Simulation summary

Crystal, Case, Method, Remark, "Isotropic hyperfine constant a_iso for C-13 on the atom carrying the most spin, charge state 0 [MHz]"
missing Si atom near the SiO2/4H-SiC(1-100) interface, "on the 4H-SiC side, 3.8 Å from interface 2, site with 4 C nearest neighbors", HSE06 hybrid DFT, one site in one model; the defect moves or rebonds away from this site; this method missed its lab check, 59.5